Within mBEEF, RhPtAl2 (Cmmm, No. 65) is found to have an energy of formation of -1.21 eV/atom. PbSnS2 (C2/m, No. 12) was studied in DFT (LDA), where its energy of formation equals -0.55 eV/atom. BaPdGa (P4/nmm) was studied in DFT-r2SCAN, where its energy of formation equals -0.65 eV/atom. CaCdSn2O6 (Imm2, No. 44) was studied in DFT-r2SCAN, where its energy of formation equals -2.04 eV/atom. Within DFT-r2SCAN, HfTiNiW3 (R3m, No. 160) is found to have an energy of formation of -0.01 eV/atom. Within SCAN, Ba4Sn2SeS7 (P1, No. 1) (remark: doubtful: it includes the strain energy of another functional's geometry) is found to have an energy of formation of -1.66 eV/atom. In2Ga3As4P (Cm, No. 8) was studied in DFT-PBEsol, where its energy of formation equals -0.26 eV/atom. Within r2SCAN+D3(BJ)-ATM, FrCs5H2F4 (C2/m, No. 12) (remark: doubtful: it includes the strain energy of another functional's geometry) is found to have an energy of formation of -2.01 eV/atom. Within DFT (LDA), WRuIr2 (I4/mmm, No. 139) is found to have an energy of formation of -0.24 eV/atom. Within r2SCAN+D3(BJ), Zn2SnSiN4 (I-4, No. 82) is found to have an energy of formation of -0.55 eV/atom. SrMgTiPt2 (I-4m2, No. 119) was studied in BEEF-vdW, where its energy of formation equals -0.74 eV/atom. K2AgRhF6 (Fm-3m, No. 225) was studied in DFT-r2SCAN, where its energy of formation equals -2.24 eV/atom.